Computed values

indium gallium aluminum nitride (InGa₃Al₂N₆) [P3m1], (0001) plane strained biaxially by +1.2% | DFT (PBEsol) | calculated min. direct gap: 0.926 eV